Simulation summary

[r2SCAN with semicore states] low-density amorphous InGaZnO4 (4.75 g/cm³), Zn atom (bonded to 4 O at 1.93 to 2.00 Å), pristine structure from quench run 1 (remark: such values missed their lab check; a learned potential made the glass): quadrupole coupling C_Q of ⁶⁷Zn = 36.2 MHz